Computed values

Formula, Space group, Case, Functional, Remark, Result, measured
wadsleyite (magnesium orthosilicate), Imma, "Bi dopant on a Si site (Bi_Si), on 1 of 4 sublattice sites", PBEsol, -, substitution energy 7.04 eV, -
TaSi7C8, Cm, "neutral Ta-on-Si antisite (site 7 of 7), 32-atom cell, from the pure elements", MS0, doubtful: it includes the strain energy of another functional's geometry, defect formation energy 3.29 eV, -
Mo4CoGaS8, F-43m, -, TASK, -, mean density of states in a window of roughly ±0.4 eV centred on E_F 0.304 states/eV per atom; DOS spin polarization near E_F -83.20 %; maximum site-projected spin moment 1.104 Bohr magnetons, -
pyrite-type lead dioxide, Pa-3, "(001) face, 5.4 Å thick film", PBEsol+D3(BJ), -, calculated bandgap 0.55 eV, "bulk PbO2 (β, P42/mnm): optical gap = 1.7 eV"
CuSnBiTe3, P21/m, -, PBEsol, -, ΔH_f -0.14 eV per atom, -
K2B2Se7, P-1, "neutral B vacancy defect (Vac_B), supercell size: 44 atoms, reference: pure elements", r2SCAN, -, defect formation energy 2.09 eV, -
Ag4Cu3, I4mm, "(100) face, 5.6 Å thick film", HISS, "doubtful: the cells may differ in a second way, such as a distortion that only some of them made, so their differences needn't come from the stated change", mean density of states in a window of roughly ±0.2 eV centred on E_F 0.245 states/eV per atom, -
SrMg4, I4/m, "(101) face, 12.8 Å thick film", PBEsol, -, mean density of states in a window of roughly ±0.2 eV centred on E_F 0.600 states/eV per atom, -
In5Al2P4Sb3, Cm, "neutral native Al interstitial (Al_i), supercell size: 42 atoms, reference: pure elements", r2SCAN, -, defect formation energy 2.52 eV, -
beta-zirconium monosilicide, -, -, OFR2, -, mean density of states in a window of roughly ±0.4 eV centred on E_F 0.345 states/eV per atom, -
BaY2O2, I4/mmm, -, PBEsol, -, elastic modulus C33 52.22 GPa; elastic modulus C44 7.45 GPa; Voigt-Reuss-Hill Poisson ratio ν_VRH 0.275, -
InAl3P3Sb, R3m, "Mg substituting for Al (next to 4 P), 1 in 12", DD-RSH-CAM, -, calculated E_LUMO − E_HOMO 0.000 eV, -
In5Ga3Te3Se5, P1, "neutral Se vacancy defect (Vac_Se) (site 1 of 5), supercell size: 32 atoms, reference: pure elements", PET-MAD-S 1.6+D3(BJ) (machine-learned potential), -, defect formation energy 2.84 eV, -
MgSc2Mn, P4/mmm, -, PBEsol+DMFT, -, largest screened d-shell local moment in the paramagnetic phase 1.154 Bohr magnetons; largest equal-time local magnetic moment of any d shell 2.206 Bohr magnetons, -
AlB6N4P3, R3m, -, PET-OMat-S (machine-learned potential), -, bulk modulus B_0 203 GPa, -
ThZn4, I4/mmm, "Mg substituting for Zn (4-fold site), 1 in 20", HSE06, -, substitution energy 0.42 eV, -